{"compound": "As in place of Si at the B20 CoSi(001) ∥ O-terminated α-quartz SiO2(0001) coincidence interface", "system": "one solute atom per 1.54 nm², matched at 8:7 surface cells, rotated by 0°, SiO2 strained by 2.9% and 1.8%", "method": "RPBE", "remark": "not checked against measurements; an idealized interface, with no sites tried inside the SiO2; the partner has distorted; the host has moments that may be an artifact; the interface was relaxed in a higher electronic state", "segregation energy at the most stable site, relative to a substitutional site in bulk CoSi (negative = favorable segregation) [eV]": -1.00}
{"compound": "Co substituting for Si at the coincidence interface of B20 CoSi(001) with Ti(0001)", "system": "substituting for Si 1.7 Å from the interface plane, one antisite atom per 1.15 nm², matched at 6:15 surface cells, rotated by 0°, Ti strained by 3.4% and -0.5%", "method": "r²SCAN", "remark": "not checked against measurements; an idealized interface, with no sites tried inside the Ti; the partner has distorted; a lower structure may exist; the host has moments that may be an artifact; the interface was relaxed in a higher electronic state", "segregation energy relative to a substitutional site in bulk CoSi (negative = favorable segregation) [eV]": -0.73}
{"compound": "Si substituting for Co at the coincidence interface of B20 CoSi(001) with N-terminated TiN(111)", "system": "substituting on the most open Co site, one antisite atom per 1.15 nm², matched at 6:15 surface cells, rotated by 0°, TiN strained by 1.5% and -2.4%", "method": "r²SCAN", "remark": "not checked against measurements; an idealized interface, with no sites tried inside the TiN; may not be fully relaxed; the host has moments that may be an artifact; the interface was relaxed in a higher electronic state", "segregation energy relative to a substitutional site in bulk CoSi (negative = favorable segregation) [eV]": -2.83}
{"compound": "Sb substituting for Si at the coincidence interface of B20 CoSi(001) with Ta-terminated WC-type TaN(0001)", "system": "one solute atom per 1.54 nm², matched at 8:21 surface cells, rotated by 0°, TaN strained by -0.5% and -1.5%", "method": "PBEsol", "remark": "not checked against measurements; an idealized interface, with no sites tried inside the TaN; the interface was relaxed in a higher electronic state", "segregation energy at the most stable site, relative to a substitutional site in bulk CoSi (negative = favorable segregation) [eV]": -1.18}
{"compound": "S substituting for Si at the coincidence interface of B20 CoSi(001) with Ru(0001)", "system": "substituting on the most open Si site, one solute atom per 0.96 nm², matched at 5:15 surface cells, rotated by 11.6°, Ru strained by 2.5% and -1.4%", "method": "r²SCAN", "remark": "not checked against measurements; an idealized interface, with no sites tried inside the Ru; the host has moments that may be an artifact; the interface was relaxed in a higher electronic state", "segregation energy relative to a substitutional site in bulk CoSi (negative = favorable segregation) [eV]": -1.01}
{"compound": "Cl substituting for Si at the coincidence interface of B20 CoSi(001) with bcc Ta(110)", "system": "one solute atom per 1.15 nm², matched at 6:15 surface cells, rotated by 1°, Ta strained by 2.7% and -3.2%", "method": "r²SCAN", "remark": "not checked against measurements; an idealized interface, with no sites tried inside the Ta; the host has moments that may be an artifact; the interface was relaxed in a higher electronic state", "segregation energy at the most stable site, relative to a substitutional site in bulk CoSi (negative = favorable segregation) [eV]": -2.69}
{"compound": "Cl substituting for Co at the coincidence interface of B20 CoSi(001) with two sheets of graphene", "system": "one solute atom per 0.77 nm², matched at 4:15 surface cells, rotated by 15°, graphene strained by 0.8% and -3%", "method": "r2SCAN+rVV10", "remark": "not checked against measurements; an idealized interface, with no sites tried inside the graphene; may not be fully relaxed; the host has moments that may be an artifact; the interface was relaxed in a higher electronic state; the solute relaxes over 1 Å off that site", "segregation energy at the most stable site, relative to a substitutional site in bulk CoSi (negative = favorable segregation) [eV]": -6.12}